Calculated properties

Task: estimate the r²SCAN result for nickel diffusion via vacancies in HfC (Fm-3m) (on C's site, paired with a vacancy of C).
Answer: Bader charge on Ni at the saddle point -1.01 e, Ni magnetic moment at the saddle point 0 μB, V_rel (saddle point) 15.1 Å3, minimum Ni-C distance at the transition state 1.94 Å and minimum Ni-Hf distance at the transition state 2.39 Å

Q: What does r²SCAN give for a single interstitial Ni atom in a-Si4O5N2 (charge +1, mean over cells) (remark: a learned potential made the glass)?
A: The QTAIM charge of Ni at the start of migration is 0.68 e, the M_tot (initial state of migration) is 1 μB, the first-neighbor distance of Ni at the starting point of the migration path is 1.96 Å and the network deformation energy of the glass in the initial configuration of the diffusion hop is 0.76 eV.

Q: What does r²SCAN give for Ni_i migration in Ta (P42/mnm)?
A: The Bader charge of Ni in the lowest-energy configuration is -1.41 e, the m_Ni, lowest-energy state is 0 μB, the ΔV_rel (ground state) is 12.7 Å3 and the minimum Ni-Ta distance in the ground state is 2.24 Å.

Q: What does r²SCAN give for an extra Ni atom in organosilicate glass (SiCOH) with one methyl group to three Si (charge -1, mean over cells' lowest sites) (remark: the glass is a bond-switching model)?
A: The Bader charge of Ni is 0.18 e and the spin moment of the whole cell (N↑ − N↓) is 1 μB.

Task: estimate the r²SCAN result for Ni_i migration in Nb4N3 (I4/mmm).
Answer: Bader charge on Ni at the saddle point -0.58 e, Ni magnetic moment at the saddle point 0 μB, V_rel (saddle point) 14.6 Å3, minimum Ni-N distance at the transition state 2.13 Å and minimum Ni-Nb distance at the transition state 2.17 Å

Task: estimate the r2SCAN on r2SCAN+rVV10 geometries result for a surface Ni atom (bonded to 4 Si, and to 2 C of the adsorbate; 0.2 Å above the adsorbate-free surface's top heavy atom) beside reacted Pt(MeCp)Me3 (split into C2H6Pt (on Ni and Si), C6H7 (on Ni and Si) and CH3 (on Si)) on clean (010) face of orthorhombic NiSi (Pnma, shortest axis b) (coverage 0.89 per nm²) (remark: the thin slab distorts; the surface is metastable, as it has a lower form; other products may be lower).
Answer: ground-state Bader charge of Ni -0.39 e and atoms-in-molecules (AIM) charge on Ni with the core vacancy present and its charge counted -0.01 e